1. Mg2Pd2Al (space group Immm): LAK mean density of states in a window of roughly ±0.2 eV centred on EF 0.355 states/eV per atom
2. CoAgTe4 (space group P2/m), at 1 GPa: BLYP mean density of states in a window of roughly ±0.2 eV centred on EF 0.476 states/eV per atom
3. RuTi3 (space group Fm-3m, no. 225): SCAN mean density of states in a window of roughly ±0.2 eV centred on EF 0.747 states/eV per atom, Fermi-surface average of vF 4.090 10⁵ m/s, spin polarisation near the Fermi level -10.29 %, highest spin magnetic moment among all atomic sites 1.375 μB, total-energy difference E − E_Immm 56.73 meV per atom
4. TiMgN2 (space group I41/amd, no. 141), cell parameters taken from MgTaN2: LDA (VWN) mean density of states in a window of roughly ±0.2 eV centred on EF 0.027 states/eV per atom
5. FeW5 (space group P4/mmm, no. 123): LDA mean density of states in a window of roughly ±0.2 eV centred on EF 0.669 states/eV per atom, spin polarisation near the Fermi level 10.23 %, highest spin magnetic moment among all atomic sites 1.751 μB
6. PdNi2Ge4 (space group R-3m): vdW-DF-C09 mean density of states in a window of roughly ±0.2 eV centred on EF 0.351 states/eV per atom
7. ZrMoSe4 (space group C2/m): LDA mean density of states in a window of roughly ±0.2 eV centred on EF 0.829 states/eV per atom, highest spin magnetic moment among all atomic sites 0.000 μB
8. Hf3NbCN3 (space group Amm2): HSE06 mean density of states in a window of roughly ±0.2 eV centred on EF 0.233 states/eV per atom
9. ZnCuNiTa (space group F-43m, no. 216): HISS mean density of states in a window of roughly ±0.2 eV centred on EF 0.238 states/eV per atom, Fermi-surface average of vF 5.571 10⁵ m/s
10. BaGe3Si (space group I4mm, no. 107): PBEsol mean density of states in a window of roughly ±0.2 eV centred on EF 0.412 states/eV per atom, elastic modulus C11 78.16 GPa, elastic modulus C12 50.48 GPa, elastic modulus C13 42.53 GPa, elastic modulus C33 60.78 GPa, elastic modulus C44 -5.41 GPa
11. MoNbVP3 (space group R3, no. 146), +1.6% isotropic strain within the (0001) plane: PBEsol mean density of states in a window of roughly ±0.2 eV centred on EF 0.478 states/eV per atom, energy relative to the unstrained structure 5.790 meV per atom, average in-plane normal stress (+ tensile, − compressive) 4.194 GPa
12. NbTa2C2Si (space group I4mm, no. 107): r2SCAN+SOC mean density of states in a window of roughly ±0.2 eV centred on EF 0.230 states/eV per atom